Formula; Theory; Remark; Harmonic free energy of adsorption at 10 Pa (200 °C) [eV]; Harmonic free energy of adsorption at 10 Pa (300 °C) [eV]; Harmonic free energy of adsorption at 10 Pa (400 °C) [eV]
surface-bound CH2CHNCH2 on aluminum-terminated NiAl(100); RPBE//rev-vdW-DF2; the same calculation in rev-vdW-DF2 missed its lab check on binding energies; -0.94; -0.64; -0.35
surface-bound C2H4 on aluminum-terminated Ni2Al3(10-11); rev-vdW-DF2; this method missed its lab check on binding energies; -0.45; -0.20; 0.04
BHF2 adsorbate on Rh(100); r²SCAN+rVV10//rev-vdW-DF2; "the same calculation in rev-vdW-DF2 missed its lab check on binding energies; some starts fell apart, so it may be short-lived"; 0.86; 1.06; 1.25
CH3C(CH2)CH3 adsorbed on Al/Cu-terminated η2-CuAl(001) (axes b < c < a); optB88-vdW//rev-vdW-DF2; the same calculation in rev-vdW-DF2 missed its lab check on binding energies; 0.06; 0.33; 0.60